First-principles data

Formula  Symmetry  Method  Volume [Å³/atom]
WHfMoO6  P312  GGA-PBEsol  11.2
Ti4CO  P2/m  rev-vdW-DF2  12.5